Computed values

The Si$_{i}$ defect in Ti$_{2}$AlN [#194] was studied in DFT-r2SCAN, where its QTAIM atomic charge q(Si) equals -2.95 e, its μ(Si) equals 0.0 μB, its relaxation volume ΔV$_{rel}$ equals 8.4 Å³, its minimum Si-Al distance equals 2.28 Å and its minimum Si-Ti distance equals 2.72 Å.
A Zn atom (bonded to 4 O; to 5 O without the defect; 2.35 Å from the defect) at an O vacancy (charge 0; the missing O was bonded to 1 In and 3 Zn; nearest metals In at 1.4 Å, Zn at 1.7 Å, Zn at 2.1 Å, Zn at 2.4 Å and Ga at 3.7 Å) in InGaZnO$_{4}$ quenched into the amorphous state at 270 K ps⁻¹ was studied in LAK on r²SCAN geometries (remark: such values missed their lab check; a learned potential made the glass), where its ⁶⁷Zn quadrupolar coupling constant C_Q equals 32.5 MHz.
aqueous-phase scission of the aluminum–nitrogen bond in Al(OH)$_{2}$(H$_{2}$O)-NHAl(OH)$_{2}$(H$_{2}$O) (a molecular model for AlN) by HBr (3 further explicit waters, etchant at 1 mol/L, its parts already together, an alternative to the lowest path found, a path on which the metal first binds the new group) was studied in ωB97M-V/C-PCM//B3LYP-D4 (remark: this method missed its lab check; the metal has fewer neighbors than in many solids, so may react far more easily than its film; the metal may hold too few waters; ωB97M-V's barriers on metals are below measured ones; forms with a further bridge, which can be much lower, were left out), where its largest free energy barrier at 25 °C measured from the reactants or any preceding minimum equals 69.4 kJ/mol.
Within PBEsol + transition-state theory with r²SCAN vibrations, the Al adatom on Al-terminated D023 Al3Zr(112) (ideal cut, lowest-energy termination) (remark: the same calculation in r2SCAN missed its lab check on pure metals' adatoms) is found to have a log₁₀(D$_{∥}$ / cm² s⁻¹) of the defect at 300 °C, parallel to [$\bar{1}$10] of -3.4, a lg(δD) for surface mass transport parallel to [$\bar{1}$10], δD in cm³/s, T = 100 °C, stoichiometric crystal of -20.4, a lg(δD) for surface mass transport parallel to [$\bar{1}$10], δD in cm³/s, T = 300 °C, stoichiometric crystal of -16.5 and a lg(δD) for surface mass transport parallel to [$\bar{1}$10], δD in cm³/s, T = 400 °C, stoichiometric crystal of -15.5.
The Gd$_{Zr}$ defect in HfZrO$_{4}$ (HZO) [#2] (an ordered alloy, with the pure elements as reservoirs) was studied in DFT-HSE06 (remark: a hybrid suits this metal reservoir poorly; the guest's 4f shell is frozen; not checked against measurements), where its defect formation energy with E$_{F}$ halfway between the VBM and CBM equals 1.36 eV, its ground-state defect charge for E$_{F}$ − E$_{V}$ = E$_{g}$/2 equals -1 e, its defect formation energy of the +1 charge state for E$_{F}$ at the valence band edge equals 2.35 eV and its defect formation energy of the -1 charge state for E$_{F}$ at the valence band edge equals 4.08 eV.
the gas-phase reaction CH3C(CH2)CCH → CH2CCCH + CH3 was studied in r²SCAN+rVV10//PBE0-D3(BJ), where its molar enthalpy of reaction at 298 K equals 331.8 kJ/mol.
a 4-layer stack of H-MoTe2 in AbA CaC AbA BaB stacking (sites lettered from the bottom, anions in capitals) was studied in r²SCAN+rVV10 (remark: not checked against measurements), where its proportion of the conduction-band-edge state localised in layer 1 from the bottom equals 12 %, its proportion of the conduction-band-edge state localised in layer 2 from the bottom equals 40 %, its proportion of the conduction-band-edge state localised in layer 3 from the bottom equals 33 % and its proportion of the conduction-band-edge state localised in layer 4 from the bottom equals 14 %.
Within LAK on r²SCAN geometries, an In atom (neighbours O at 1.98, 2.10, 2.10, 2.28 and 2.56 Å; nearest metal Ga at 3.08 Å; 2.72 Å from the defect) at an O vacancy holding one H (charge 0; as H on metal; the missing O was bonded to 3 In and 1 Ga; nearest metals In at 2.2 Å, Ga at 2.5 Å, In at 2.7 Å, In at 2.9 Å and Zn at 3.4 Å) in amorphous In-Ga-Zn oxide (In:Ga:Zn = 5:1:6) (remark: not checked against measurements; a learned potential made the glass; it may ionize in a larger cell; the isotropic part lacks core polarization; this form is never the stable one in HSE06) is found to have an isotropic hyperfine interaction with the indium-115 nucleus of 70.8 MHz, an A$_{min}$(¹¹⁵In) (hyperfine principal value of smallest magnitude) of 69.2 MHz, a second-strongest principal hyperfine coupling to the indium-115 nucleus of 69.9 MHz and a largest-magnitude principal value of the ¹¹⁵In hyperfine tensor of 73.3 MHz.
Within transition-state theory on r²SCAN+rVV10, the reaction Si-O + H2 → Si-H + H-O of one molecule with one Si-O bond in amorphous phosphosilicate with a 1:8 phosphorus-to-silicon atom ratio (represented by Si$_{32}$P$_{4}$O$_{74}$) (at one 1.63 Å bond picked for a low product, with the attacked Si bonded to 4 O, and the leaving O to 2 Si at an angle of 156° to the bond) (remark: not checked against measurements; the glass is a bond-switching model; no tunnelling or back reaction) is found to have a base-10 logarithm of the ZPE-inclusive rate prefactor in s⁻¹ at 900 °C of 12.4.
Within ωB97M-V/SMD//B3LYP-D4, aqueous Sc-N scission with F⁻ as the etching species (Sc(OH)$_{2}$(H$_{2}$O)-NHSc(OH)$_{2}$(H$_{2}$O) cluster for ScN) (3 further explicit waters, etchant at 1 mol/L, a path on which the metal first binds the new group) (remark: this method missed its lab check; includes the metal's uptake of water; the metal may hold too few waters; forms with a further bridge, which can be much lower, were left out) is found to have a Gibbs energy change ΔG for forming the prereaction complex from the separated reactants at 25 °C of -30.5 kJ/mol, a ΔG‡(TS1) vs. separated reactants (Sc–F formation, 25 °C) of -9.4 kJ/mol, a ΔG(separated reactants → intermediate) at 25 °C, with the bond still intact and a new ligand other than water on the metal of -76.0 kJ/mol, a ΔG‡ of the second TS (Sc–N scission with H transfer, 25 °C) measured from the separated reactants of -28.9 kJ/mol and a Gibbs free energy change from the separated reactants to the product complex at 25 °C of -108.5 kJ/mol.
Within ωB97M-V/SMD//B3LYP-D4 with 12 explicit outer waters and a learned potential's vibrations, the aqueous conversion of [Fe(C2HO4)(H2O)5]²⁺ (octahedral, sextet, ligand bound by 1 carboxyl O, protonated at carboxyl O) to [Fe(C2HO4)(H2O)4]²⁺ (octahedral, sextet, ligand bound by 2 carboxyl O, protonated at carboxyl O) (balanced by liquid water; ligand, in any protonation state: oxalate) (remark: not checked against measurements; unsure by about 10 kJ/mol) is found to have a change in standard Gibbs free energy at 25 °C of 7.0 kJ/mol.
An ordered alloy with Si substituting for 1 of 8 Ge atoms in Ge (germanium) [#227] (neutral Ge7Si cell of symmetry P-43m, in shear on (111) along [11-2], other stresses relaxed) was studied in HSE06 on r²SCAN geometries (remark: not checked against measurements; a rough estimate, from a coarse k-mesh; earlier instabilities weren't tested), where its estimated ideal shear strength (ISS) at the peak strain from r2SCAN equals 7.16 GPa.